Computed values

We ran r2SCAN meta-GGA on ScHfGa4 (Immm, no. 71) and found that its quadrupole coupling size (Hf) is 1089 MHz, its highest NQR line (Hf) is 229 MHz, its field gradient Vzz (Ga) is 3.25 ×10²¹ V/m², its field gradient's asymmetry (Ga) is 0.04, its quadrupole coupling size (Ga) is 13.4 MHz and its highest NQR line (Ga) is 6.71 MHz.

When Sc3MnAl3Ge2 (P-62m) is calculated with r2SCAN meta-GGA, the quadrupole coupling size (Al) is 6.88 MHz, the highest NQR line (Al) is 1.96 MHz, the field gradient Vzz (Ge) is -5.78 ×10²¹ V/m², the field gradient's asymmetry (Ge) is 0.00, the quadrupole coupling size (Ge) is 27.4 MHz and the highest NQR line (Ge) is 4.57 MHz.

When CoSbSe3 (Pnma, no. 62) is calculated with r2SCAN+rVV10, the quadrupole coupling size (Sb) is 251 MHz and the highest NQR line (Sb) is 74.6 MHz.

When TiNbMoAl (P4mm, no. 99) is calculated with r2SCAN meta-GGA, the quadrupole coupling size (Nb) is 7.52 MHz, the highest NQR line (Nb) is 1.25 MHz, the field gradient Vzz (Mo) is 3.70 ×10²¹ V/m², the field gradient's asymmetry (Mo) is 0.00, the quadrupole coupling size (Mo) is 1.97 MHz and the highest NQR line (Mo) is 0.590 MHz.